Relaxed structures from a DFT study of a neutral C atom on Si's site in clean Si(001)-2×1, strained by −3.0% in its plane

They can include metastable forms, forms that only their symmetry keeps from distorting, and reference structures, such as a clean host or a free molecule. Many lattices were held, and may come from another functional. Learned potentials proposed many of the starting structures, and made any amorphous part.

A slab (1 C, 32 H and 223 Si atoms), relaxed in r2SCAN+rVV10 with the first 64 atoms held:
256
Lattice="14.9135 0 0 0 14.9135 0 0 0 32.5" pbc="T T F"
H 1.111 1.864 6
H 2.618 1.864 6
H 4.839 1.864 6
H 6.346 1.864 6
H 8.568 1.864 6
H 10.074 1.864 6
H 12.296 1.864 6
H 13.803 1.864 6
H 1.111 5.593 6
H 2.618 5.593 6
H 4.839 5.593 6
H 6.346 5.593 6
H 8.568 5.593 6
H 10.074 5.593 6
H 12.296 5.593 6
H 13.803 5.593 6
H 1.111 9.321 6
H 2.618 9.321 6
H 4.839 9.321 6
H 6.346 9.321 6
H 8.568 9.321 6
H 10.074 9.321 6
H 12.296 9.321 6
H 13.803 9.321 6
H 1.111 13.049 6
H 2.618 13.049 6
H 4.839 13.049 6
H 6.346 13.049 6
H 8.568 13.049 6
H 10.074 13.049 6
H 12.296 13.049 6
H 13.803 13.049 6
Si 0 1.864 6.993
Si 3.728 1.864 6.993
Si 7.457 1.864 6.993
Si 11.185 1.864 6.993
Si 0 5.593 6.993
Si 3.728 5.593 6.993
Si 7.457 5.593 6.993
Si 11.185 5.593 6.993
Si 0 9.321 6.993
Si 3.728 9.321 6.993
Si 7.457 9.321 6.993
Si 11.185 9.321 6.993
Si 0 13.049 6.993
Si 3.728 13.049 6.993
Si 7.457 13.049 6.993
Si 11.185 13.049 6.993
Si 0 0 8.38
Si 3.728 0 8.38
Si 7.457 0 8.38
Si 11.185 0 8.38
Si 0 3.728 8.38
Si 3.728 3.728 8.38
Si 7.457 3.728 8.38
Si 11.185 3.728 8.38
Si 0 7.457 8.38
Si 3.728 7.457 8.38
Si 7.457 7.457 8.38
Si 11.185 7.457 8.38
Si 0 11.185 8.38
Si 3.728 11.185 8.38
Si 7.457 11.185 8.38
Si 11.185 11.185 8.38
Si 1.863 0 9.762
Si 5.591 -0.001 9.769
Si 9.322 -0.001 9.762
Si 13.049 -0.001 9.77
Si 1.864 3.729 9.762
Si 5.592 3.728 9.77
Si 9.322 3.729 9.762
Si 13.05 3.729 9.769
Si 1.864 7.458 9.762
Si 5.591 7.457 9.77
Si 9.322 7.457 9.762
Si 13.048 7.456 9.769
Si 1.863 11.186 9.762
Si 5.593 11.185 9.77
Si 9.322 11.186 9.762
Si 13.05 11.185 9.77
Si 1.862 1.865 11.145
Si 9.322 1.864 11.144
Si 1.863 5.593 11.145
Si 9.322 5.592 11.145
Si 1.862 9.322 11.145
Si 9.322 9.321 11.144
Si 1.86 13.049 11.146
Si 9.324 13.049 11.146
Si 5.591 1.863 11.159
Si 13.048 1.864 11.158
Si 5.592 5.593 11.159
Si 13.05 5.593 11.159
Si 5.591 9.321 11.16
Si 13.049 9.32 11.158
Si 5.592 13.049 11.159
Si 13.052 13.049 11.16
Si 0.005 1.864 12.539
Si 3.717 1.864 12.539
Si 7.465 1.862 12.536
Si 11.177 1.865 12.538
Si 0.007 5.592 12.541
Si 3.719 5.593 12.538
Si 7.465 5.592 12.537
Si 11.179 5.593 12.54
Si 0.005 9.32 12.539
Si 3.718 9.322 12.539
Si 7.465 9.32 12.537
Si 11.178 9.321 12.538
Si 0.007 13.047 12.548
Si 3.716 13.049 12.536
Si 7.466 13.047 12.538
Si 11.182 13.05 12.54
Si 0.013 0.002 13.931
Si 11.18 0.002 13.925
Si 0.004 3.727 13.928
Si 3.706 3.729 13.925
Si 7.465 3.726 13.923
Si 11.167 3.728 13.926
Si 0.016 7.457 13.928
Si 3.716 7.457 13.925
Si 7.475 7.456 13.924
Si 11.178 7.458 13.925
Si 0.003 11.179 13.935
Si 3.702 11.187 13.924
Si 7.466 11.183 13.926
Si 11.17 11.185 13.926
Si 3.711 14.912 13.923
Si 7.474 14.912 13.925
Si 13.052 0.008 15.297
Si 1.855 3.723 15.341
Si 5.585 3.727 15.281
Si 9.315 3.728 15.337
Si 13.041 3.731 15.294
Si 1.868 7.454 15.341
Si 5.596 7.457 15.282
Si 9.328 7.458 15.336
Si 13.054 7.461 15.291
Si 1.855 11.174 15.346
Si 5.581 11.186 15.278
Si 9.32 11.186 15.337
Si 13.038 11.183 15.302
Si 1.866 14.911 15.343
Si 5.591 14.91 15.278
Si 9.331 14.912 15.334
Si 1.869 1.861 16.743
Si 5.587 1.859 16.653
Si 9.329 1.861 16.731
Si 13.05 1.873 16.68
Si 1.86 5.588 16.736
Si 5.593 5.592 16.655
Si 9.323 5.593 16.732
Si 13.045 5.599 16.669
Si 5.584 9.324 16.654
Si 9.33 9.322 16.733
Si 13.048 9.316 16.682
Si 1.844 13.042 16.736
Si 5.586 13.048 16.655
Si 9.326 13.05 16.734
Si 13.038 13.056 16.673
Si 1.873 9.309 16.75
Si 7.42 1.85 18.063
Si 3.772 1.857 18.093
Si 11.218 1.878 18.102
Si 14.885 1.865 18.099
Si 3.767 5.577 18.076
Si 7.421 5.595 18.076
Si 11.217 5.603 18.094
Si 14.874 5.596 18.09
Si 3.777 9.29 18.105
Si 7.419 9.334 18.06
Si 11.217 9.316 18.108
Si 14.884 9.318 18.099
Si 3.751 13.029 18.067
Si 7.419 13.05 18.071
Si 11.214 13.061 18.105
Si 14.859 13.054 18.1
Si 7.432 3.713 19.437
Si 7.373 7.477 19.442
Si 11.202 0.02 19.496
Si 14.809 0.005 19.496
Si 3.828 3.728 19.479
Si 11.27 3.748 19.488
Si 14.901 3.736 19.479
Si 3.793 7.412 19.493
Si 11.202 7.452 19.507
Si 14.847 7.452 19.489
Si 3.798 11.173 19.464
Si 7.425 11.19 19.455
Si 11.271 11.189 19.486
Si 14.868 11.185 19.483
Si 3.742 14.886 19.455
Si 7.369 14.908 19.462
Si 9.332 3.8 20.74
Si 1.883 11.182 20.748
Si 9.343 11.233 20.741
Si 1.828 14.896 20.748
Si 9.269 0.055 20.766
Si 1.915 3.731 20.759
Si 1.864 7.428 20.758
Si 9.252 7.518 20.764
Si 5.619 11.172 20.936
Si 5.544 14.865 20.934
Si 12.996 0.017 21.004
Si 5.659 3.721 20.954
Si 13.097 3.725 20.963
Si 5.614 7.392 20.984
Si 13.026 7.466 20.973
Si 13.074 11.182 20.993
Si 1.847 1.853 22.102
Si 9.277 1.942 22.125
Si 9.167 5.661 22.136
Si 1.865 9.309 22.097
Si 9.304 9.392 22.138
Si 1.853 13.038 22.129
Si 9.311 13.093 22.111
Si 1.99 5.581 22.154
Si 5.554 1.821 22.323
Si 5.579 9.3 22.335
Si 13.019 1.895 22.432
Si 5.914 5.534 22.439
Si 13.087 5.591 22.368
Si 13.04 9.313 22.426
Si 5.584 13.015 22.38
Si 13.033 13.052 22.414
C 7.641 5.479 23.333
Si 3.627 1.935 23.641
Si 11.068 5.513 23.579
Si 7.484 9.03 23.649
Si 3.64 9.407 23.637
Si 0.094 1.758 23.681
Si 7.455 1.756 23.658
Si 11.029 2.051 23.696
Si 3.853 5.443 23.701
Si 0.154 5.708 23.68
Si 0.115 9.193 23.673
Si 11.074 9.471 23.717
Si 3.637 12.889 23.68
Si 11.064 12.95 23.686
Si 7.549 13.053 23.653
Si 0.083 13.164 23.698
Si 8.272 3.875 24.122
Si 10.148 7.446 24.341
Si 10.178 0.036 24.415
Si 1.042 3.727 24.42
Si 2.833 7.393 24.402
Si 8.416 11.001 24.429
Si 1.002 11.181 24.422
Si 2.738 14.872 24.417
Si 7.867 6.943 24.729
Si 10.403 3.857 25.129
Si 0.541 0.006 25.213
Si 3.255 3.686 25.181
Si 0.626 7.449 25.204
Si 3.206 11.136 25.202
Si 10.613 11.203 25.239
Si 7.973 14.885 25.153

A slab (1 C, 32 H and 223 Si atoms), relaxed in r2SCAN+rVV10 with the first 64 atoms held:
256
Lattice="14.9135 0 0 0 14.9135 0 0 0 32.5" pbc="T T F"
H 1.111 1.864 6
H 2.618 1.864 6
H 4.839 1.864 6
H 6.346 1.864 6
H 8.568 1.864 6
H 10.074 1.864 6
H 12.296 1.864 6
H 13.803 1.864 6
H 1.111 5.593 6
H 2.618 5.593 6
H 4.839 5.593 6
H 6.346 5.593 6
H 8.568 5.593 6
H 10.074 5.593 6
H 12.296 5.593 6
H 13.803 5.593 6
H 1.111 9.321 6
H 2.618 9.321 6
H 4.839 9.321 6
H 6.346 9.321 6
H 8.568 9.321 6
H 10.074 9.321 6
H 12.296 9.321 6
H 13.803 9.321 6
H 1.111 13.049 6
H 2.618 13.049 6
H 4.839 13.049 6
H 6.346 13.049 6
H 8.568 13.049 6
H 10.074 13.049 6
H 12.296 13.049 6
H 13.803 13.049 6
Si 0 1.864 6.993
Si 3.728 1.864 6.993
Si 7.457 1.864 6.993
Si 11.185 1.864 6.993
Si 0 5.593 6.993
Si 3.728 5.593 6.993
Si 7.457 5.593 6.993
Si 11.185 5.593 6.993
Si 0 9.321 6.993
Si 3.728 9.321 6.993
Si 7.457 9.321 6.993
Si 11.185 9.321 6.993
Si 0 13.049 6.993
Si 3.728 13.049 6.993
Si 7.457 13.049 6.993
Si 11.185 13.049 6.993
Si 0 0 8.38
Si 3.728 0 8.38
Si 7.457 0 8.38
Si 11.185 0 8.38
Si 0 3.728 8.38
Si 3.728 3.728 8.38
Si 7.457 3.728 8.38
Si 11.185 3.728 8.38
Si 0 7.457 8.38
Si 3.728 7.457 8.38
Si 7.457 7.457 8.38
Si 11.185 7.457 8.38
Si 0 11.185 8.38
Si 3.728 11.185 8.38
Si 7.457 11.185 8.38
Si 11.185 11.185 8.38
Si 1.864 0 9.762
Si 5.592 0 9.769
Si 9.322 0 9.762
Si 13.049 -0.001 9.769
Si 1.863 3.729 9.763
Si 5.592 3.728 9.77
Si 9.321 3.728 9.763
Si 13.049 3.728 9.769
Si 1.864 7.457 9.762
Si 5.592 7.456 9.769
Si 9.322 7.456 9.762
Si 13.049 7.456 9.769
Si 1.863 11.185 9.763
Si 5.592 11.185 9.769
Si 9.321 11.185 9.763
Si 13.05 11.186 9.77
Si 1.862 1.864 11.146
Si 9.322 1.863 11.146
Si 1.863 5.593 11.146
Si 9.322 5.592 11.146
Si 1.862 9.321 11.146
Si 9.322 9.32 11.145
Si 1.86 13.049 11.146
Si 9.323 13.05 11.146
Si 5.59 1.863 11.159
Si 13.049 1.863 11.158
Si 5.591 5.593 11.159
Si 13.05 5.592 11.159
Si 5.592 9.321 11.158
Si 13.049 9.32 11.157
Si 5.591 13.05 11.159
Si 13.052 13.05 11.161
Si 0.005 1.861 12.541
Si 3.717 1.863 12.539
Si 7.464 1.861 12.537
Si 11.178 1.863 12.539
Si 0.007 5.592 12.542
Si 3.718 5.592 12.54
Si 7.465 5.593 12.537
Si 11.179 5.592 12.54
Si 0.005 9.319 12.54
Si 3.719 9.321 12.538
Si 7.465 9.32 12.537
Si 11.179 9.319 12.538
Si 3.716 13.05 12.537
Si 11.181 13.05 12.54
Si 0.007 13.051 12.548
Si 7.465 13.05 12.538
Si 0.004 0.004 13.938
Si 7.465 -0.001 13.928
Si 11.171 0 13.928
Si 0.017 3.726 13.927
Si 3.716 3.728 13.926
Si 7.475 3.727 13.922
Si 11.178 3.727 13.926
Si 0.007 7.456 13.931
Si 3.708 7.457 13.926
Si 7.466 7.456 13.926
Si 11.17 7.456 13.927
Si 0.014 11.181 13.931
Si 3.714 11.186 13.923
Si 7.475 11.185 13.923
Si 11.181 11.183 13.924
Si 3.702 14.912 13.926
Si 13.039 0.001 15.303
Si 1.868 3.729 15.341
Si 5.597 3.726 15.281
Si 9.327 3.725 15.336
Si 13.055 3.724 15.291
Si 1.858 7.461 15.343
Si 5.586 7.457 15.284
Si 9.318 7.455 15.338
Si 13.042 7.454 15.296
Si 1.867 11.184 15.342
Si 5.594 11.185 15.279
Si 9.331 11.185 15.333
Si 13.052 11.177 15.297
Si 5.58 14.91 15.281
Si 9.32 14.909 15.339
Si 1.857 0.008 15.35
Si 5.584 1.86 16.655
Si 9.327 1.861 16.733
Si 13.046 1.87 16.682
Si 1.863 5.594 16.737
Si 5.593 5.59 16.657
Si 9.324 5.588 16.733
Si 13.05 5.586 16.671
Si 1.871 9.323 16.746
Si 5.59 9.324 16.657
Si 9.329 9.322 16.73
Si 13.05 9.313 16.681
Si 1.845 13.05 16.737
Si 5.584 13.047 16.657
Si 9.324 13.044 16.736
Si 13.039 13.042 16.674
Si 1.872 1.875 16.752
Si 7.416 1.848 18.063
Si 3.777 1.891 18.106
Si 11.214 1.867 18.106
Si 14.881 1.87 18.1
Si 3.767 5.601 18.081
Si 7.422 5.586 18.077
Si 11.22 5.58 18.093
Si 14.879 5.59 18.093
Si 3.775 9.324 18.097
Si 7.424 9.332 18.067
Si 11.217 9.307 18.103
Si 14.885 9.324 18.1
Si 7.417 13.043 18.074
Si 11.214 13.035 18.105
Si 14.861 13.044 18.102
Si 3.75 13.062 18.072
Si 7.372 3.704 19.445
Si 7.433 7.466 19.441
Si 3.795 0.007 19.465
Si 14.866 0.002 19.483
Si 11.204 3.732 19.504
Si 14.849 3.734 19.491
Si 3.794 3.766 19.498
Si 11.27 7.435 19.487
Si 3.83 7.452 19.482
Si 14.905 7.454 19.481
Si 3.741 11.206 19.462
Si 7.367 11.187 19.467
Si 11.2 11.165 19.499
Si 14.81 11.182 19.5
Si 7.42 14.904 19.458
Si 11.265 14.907 19.484
Si 1.88 0.008 20.749
Si 9.334 7.38 20.742
Si 9.339 14.862 20.741
Si 9.255 3.668 20.761
Si 1.865 3.753 20.763
Si 1.918 7.457 20.763
Si 9.268 11.135 20.771
Si 1.827 11.199 20.755
Si 5.614 0.006 20.941
Si 5.543 11.225 20.941
Si 13.07 0.002 20.99
Si 13.026 3.719 20.972
Si 5.614 3.785 20.99
Si 5.66 7.456 20.959
Si 13.098 7.462 20.961
Si 12.995 11.168 21.005
Si 9.305 1.793 22.128
Si 1.865 1.875 22.109
Si 9.171 5.518 22.142
Si 9.276 9.243 22.119
Si 1.849 9.331 22.115
Si 9.31 13.008 22.121
Si 1.852 13.063 22.126
Si 1.99 5.603 22.153
Si 5.575 1.876 22.341
Si 5.552 9.353 22.328
Si 13.041 1.871 22.422
Si 5.913 5.642 22.445
Si 13.087 5.596 22.366
Si 13.019 9.29 22.432
Si 13.03 13.047 22.414
Si 5.582 13.076 22.386
C 7.641 5.689 23.339
Si 7.491 2.135 23.642
Si 11.074 5.684 23.587
Si 11.072 1.719 23.706
Si 3.641 1.761 23.651
Si 0.109 1.992 23.68
Si 0.154 5.48 23.674
Si 3.848 5.725 23.7
Si 11.025 9.143 23.69
Si 3.631 9.232 23.658
Si 0.089 9.427 23.691
Si 7.458 9.411 23.655
Si 0.082 12.936 23.694
Si 7.545 13.03 23.665
Si 3.63 13.193 23.678
Si 11.066 13.158 23.697
Si 8.276 7.293 24.123
Si 10.159 3.746 24.341
Si 0.997 0.004 24.427
Si 8.416 0.166 24.443
Si 2.83 3.775 24.408
Si 1.04 7.458 24.428
Si 2.737 11.208 24.424
Si 10.176 11.157 24.419
Si 7.874 4.222 24.728
Si 10.406 7.338 25.132
Si 3.203 0.028 25.21
Si 0.62 3.741 25.205
Si 3.254 7.478 25.191
Si 0.536 11.183 25.214
Si 7.968 11.194 25.158
Si 10.62 14.908 25.244

A slab (1 C, 32 H and 223 Si atoms), relaxed in r2SCAN+rVV10 with the first 64 atoms held:
256
Lattice="14.9135 0 0 0 14.9135 0 0 0 32.5" pbc="T T F"
H 1.111 1.864 6
H 2.618 1.864 6
H 4.839 1.864 6
H 6.346 1.864 6
H 8.568 1.864 6
H 10.074 1.864 6
H 12.296 1.864 6
H 13.803 1.864 6
H 1.111 5.593 6
H 2.618 5.593 6
H 4.839 5.593 6
H 6.346 5.593 6
H 8.568 5.593 6
H 10.074 5.593 6
H 12.296 5.593 6
H 13.803 5.593 6
H 1.111 9.321 6
H 2.618 9.321 6
H 4.839 9.321 6
H 6.346 9.321 6
H 8.568 9.321 6
H 10.074 9.321 6
H 12.296 9.321 6
H 13.803 9.321 6
H 1.111 13.049 6
H 2.618 13.049 6
H 4.839 13.049 6
H 6.346 13.049 6
H 8.568 13.049 6
H 10.074 13.049 6
H 12.296 13.049 6
H 13.803 13.049 6
Si 0 1.864 6.993
Si 3.728 1.864 6.993
Si 7.457 1.864 6.993
Si 11.185 1.864 6.993
Si 0 5.593 6.993
Si 3.728 5.593 6.993
Si 7.457 5.593 6.993
Si 11.185 5.593 6.993
Si 0 9.321 6.993
Si 3.728 9.321 6.993
Si 7.457 9.321 6.993
Si 11.185 9.321 6.993
Si 0 13.049 6.993
Si 3.728 13.049 6.993
Si 7.457 13.049 6.993
Si 11.185 13.049 6.993
Si 0 0 8.38
Si 3.728 0 8.38
Si 7.457 0 8.38
Si 11.185 0 8.38
Si 0 3.728 8.38
Si 3.728 3.728 8.38
Si 7.457 3.728 8.38
Si 11.185 3.728 8.38
Si 0 7.457 8.38
Si 3.728 7.457 8.38
Si 7.457 7.457 8.38
Si 11.185 7.457 8.38
Si 0 11.185 8.38
Si 3.728 11.185 8.38
Si 7.457 11.185 8.38
Si 11.185 11.185 8.38
Si 1.864 0 9.761
Si 5.592 -0.001 9.769
Si 9.322 -0.001 9.762
Si 13.05 -0.001 9.769
Si 1.863 3.729 9.762
Si 5.592 3.728 9.77
Si 9.321 3.728 9.763
Si 13.05 3.728 9.77
Si 1.864 7.456 9.762
Si 5.591 7.457 9.77
Si 9.322 7.456 9.762
Si 13.049 7.456 9.769
Si 1.863 11.185 9.762
Si 5.592 11.185 9.769
Si 9.321 11.185 9.762
Si 13.05 11.186 9.77
Si 1.861 1.864 11.145
Si 9.322 1.863 11.145
Si 1.862 5.593 11.146
Si 9.323 5.593 11.146
Si 1.86 9.321 11.144
Si 9.321 9.321 11.145
Si 1.859 13.05 11.145
Si 9.323 13.05 11.146
Si 5.59 1.863 11.159
Si 13.05 1.863 11.158
Si 5.591 5.592 11.16
Si 13.051 5.592 11.16
Si 5.59 9.321 11.159
Si 13.049 9.32 11.158
Si 5.59 13.049 11.16
Si 13.053 13.05 11.161
Si 0.006 1.861 12.541
Si 3.716 1.862 12.538
Si 7.464 1.861 12.537
Si 11.179 1.862 12.539
Si 0.007 5.592 12.544
Si 3.717 5.592 12.54
Si 7.465 5.593 12.537
Si 11.179 5.592 12.54
Si 0.005 9.32 12.541
Si 3.715 9.321 12.537
Si 7.464 9.32 12.537
Si 11.179 9.32 12.538
Si 0.008 13.049 12.548
Si 7.464 13.049 12.537
Si 11.181 13.049 12.539
Si 3.714 13.05 12.536
Si 0.007 0.001 13.937
Si 11.172 -0.001 13.927
Si 0.017 3.724 13.929
Si 3.714 3.726 13.924
Si 7.476 3.726 13.921
Si 11.18 3.726 13.926
Si 0.009 7.458 13.931
Si 3.706 7.458 13.926
Si 7.466 7.457 13.925
Si 11.172 7.457 13.926
Si 0.011 11.18 13.935
Si 3.704 11.187 13.922
Si 7.472 11.185 13.924
Si 11.179 11.184 13.924
Si 3.701 14.912 13.926
Si 7.465 14.912 13.927
Si 13.042 0 15.301
Si 1.868 3.725 15.345
Si 5.595 3.725 15.277
Si 9.329 3.724 15.334
Si 13.055 3.724 15.293
Si 1.859 7.459 15.347
Si 5.584 7.46 15.282
Si 9.319 7.458 15.335
Si 13.045 7.459 15.294
Si 5.585 11.188 15.272
Si 9.329 11.186 15.333
Si 13.048 11.182 15.301
Si 5.58 14.91 15.28
Si 9.32 14.908 15.337
Si 1.858 0.004 15.353
Si 1.861 11.179 15.35
Si 5.591 5.59 16.65
Si 5.585 1.86 16.654
Si 9.331 1.859 16.731
Si 13.052 1.865 16.68
Si 1.864 5.591 16.739
Si 9.33 5.591 16.727
Si 13.059 5.592 16.665
Si 5.581 9.33 16.651
Si 9.329 9.324 16.731
Si 13.049 9.318 16.684
Si 1.835 13.047 16.744
Si 5.576 13.046 16.654
Si 9.32 13.045 16.736
Si 13.032 13.047 16.68
Si 1.872 1.869 16.757
Si 1.869 9.316 16.757
Si 7.42 1.848 18.059
Si 3.781 1.878 18.109
Si 11.22 1.86 18.103
Si 14.882 1.868 18.106
Si 3.77 5.591 18.081
Si 7.422 5.591 18.063
Si 11.229 5.589 18.082
Si 14.882 5.59 18.097
Si 3.778 9.312 18.106
Si 7.414 9.345 18.056
Si 11.216 9.317 18.106
Si 14.88 9.319 18.11
Si 3.744 13.047 18.073
Si 7.408 13.042 18.067
Si 11.207 13.045 18.112
Si 14.851 13.051 18.113
Si 7.387 3.713 19.429
Si 7.413 7.478 19.417
Si 7.404 14.899 19.449
Si 11.241 0 19.503
Si 14.839 0.008 19.501
Si 11.242 3.735 19.478
Si 14.856 3.733 19.494
Si 3.798 3.754 19.499
Si 3.836 7.434 19.49
Si 11.276 7.441 19.484
Si 14.898 7.448 19.494
Si 3.744 11.193 19.471
Si 7.365 11.192 19.468
Si 11.199 11.177 19.504
Si 14.808 11.183 19.503
Si 3.779 14.904 19.465
Si 9.29 3.712 20.713
Si 9.316 7.465 20.702
Si 1.863 0.004 20.751
Si 1.871 3.747 20.768
Si 1.92 7.451 20.766
Si 1.826 11.192 20.759
Si 9.264 11.182 20.775
Si 9.303 14.892 20.758
Si 5.601 14.885 20.932
Si 13.042 0.02 21.019
Si 13.04 3.721 20.979
Si 5.633 3.767 20.976
Si 5.672 7.427 20.97
Si 13.091 7.449 20.98
Si 5.548 11.202 20.952
Si 12.996 11.173 21.01
Si 1.847 1.868 22.114
Si 9.332 1.86 22.097
Si 9.309 5.595 22.059
Si 1.854 9.324 22.121
Si 9.284 9.294 22.114
Si 1.843 13.059 22.125
Si 2.006 5.599 22.157
Si 9.295 13.042 22.154
Si 5.545 1.85 22.311
Si 5.563 9.323 22.338
Si 5.952 5.598 22.45
Si 13.078 5.585 22.395
Si 13.026 9.293 22.431
Si 5.581 13.052 22.401
Si 13.022 13.05 22.425
Si 12.992 1.893 22.456
C 7.718 5.61 23.328
Si 3.63 1.739 23.647
Si 7.471 1.958 23.601
Si 11.062 5.608 23.614
Si 7.483 9.321 23.649
Si 10.989 1.913 23.729
Si 0.087 1.996 23.685
Si 0.165 5.475 23.675
Si 3.872 5.71 23.699
Si 3.639 9.216 23.665
Si 11.032 9.165 23.681
Si 0.094 9.42 23.697
Si 0.078 12.934 23.697
Si 7.524 12.932 23.718
Si 3.618 13.179 23.675
Si 11.063 13.171 23.721
Si 8.446 4.023 24.111
Si 8.372 7.217 24.13
Si 0.983 0.008 24.428
Si 2.846 3.761 24.405
Si 1.048 7.45 24.431
Si 2.737 11.191 24.426
Si 10.175 11.163 24.429
Si 8.465 0.026 24.477
Si 10.53 3.837 25.069
Si 10.488 7.336 25.108
Si 3.193 0.013 25.213
Si 10.656 0.07 25.19
Si 0.64 3.738 25.205
Si 3.266 7.46 25.194
Si 7.969 11.092 25.179
Si 0.537 11.179 25.217
